Calculated properties

[r2SCAN] monoclinic K3Gd(PO4)2 in #11: mean Bader charge (K) = 0.87 e, mean Bader charge (Gd) = 2.28 e, mean Bader charge (P) = 3.85 e, mean Bader charge (O) = -1.57 e